First-principles data

| Compound | System | Method | Remark | Result |
|---|---|---|---|---|
| the reaction cyclo[CCCHCHCH]* → CCHCHCHC* on Pt(111) | - | rev-vdW-DF2 | this method missed its lab check | energy barrier for the surface reaction from the adsorbed initial state 0.46 eV |
| dissociation of adsorbed HCHO into adsorbed CH2 and O on the Co/Si-terminated CoSi2(110) surface | - | rev-vdW-DF2 | this method missed its lab check | energy barrier for the surface reaction from the adsorbed initial state 0.62 eV; apparent activation energy relative to the gas-phase reactant -1.33 eV |
| breakup of surface-bound H2 into 2 adsorbed H on Mo5Si3(110) terminated by Si | - | optB88-vdW//rev-vdW-DF2 | the same calculation in rev-vdW-DF2 missed its lab check; the path may rise further; probably too high; only an estimate, as no saddle converged | energy barrier for the surface reaction from the adsorbed initial state 0.17 eV; apparent activation energy relative to the gas-phase reactant 0.10 eV |
| C2H5* → CH3CH* + H* on Al/Cu-terminated θ-CuAl2(101) | - | r²SCAN+rVV10//rev-vdW-DF2 | the same calculation in rev-vdW-DF2 missed its lab check | energy barrier for the surface reaction from the adsorbed initial state 1.24 eV |
| the reaction Ir(C2H4)2(acac)* → Ir(C2H4)(acac)* + C2H4* on Ir(111) precovered with 5.0 C2H5 per nm² | 1.61 nm² cell, acac: acetylacetonate | r²SCAN+rVV10//rev-vdW-DF2 | the same calculation in rev-vdW-DF2 missed its lab check on clean surfaces' barriers; DFT didn't follow the whole path | energy barrier for the surface reaction from the adsorbed initial state 1.78 eV |
| the reaction Rh(CH2CHCH2)(CO)* → Rh(CH2CHCH2)* + CO* on Rh(100) | - | rev-vdW-DF2 | this method missed its lab check | energy barrier for the surface reaction from the adsorbed initial state 0.23 eV |
| dissociation of adsorbed CHCCH into adsorbed CHCC and H on the Al/Ru-terminated RuAl(110) surface | - | RPBE//rev-vdW-DF2 | - | energy barrier for the surface reaction from the adsorbed initial state 0.66 eV |
| the reaction SiF2N(CH3)2* → N(CH3)2* + SiF2* on Ni/Si-terminated NiSi(010) (axes b < a < c) | - | optB88-vdW//rev-vdW-DF2 | the same calculation in rev-vdW-DF2 missed its lab check | energy barrier for the surface reaction from the adsorbed initial state 0.66 eV |